Computed values

Crystal & System & Method & Remark & Nuclear quadrupole coupling constant C_Q of ¹⁷O [MHz] & EFG asymmetry parameter η \\
\hline
low-density non-crystalline InGaZnO₄ (mass density 5.53 g/cm³) & O atom (bonded to 1 In, 1 Ga and 2 Zn; 3.59 Å from the defect) at an O vacancy holding one H (charge +1; as H on metal; the missing O was bonded to 2 In and 1 Ga; nearest metals In at 2.1 Å, In at 2.2 Å, Ga at 2.9 Å, Zn at 3.8 Å and Zn at 4.1 Å) & r2SCAN & such values missed their lab check; a learned potential made the glass & -2.94 & 0.78 \\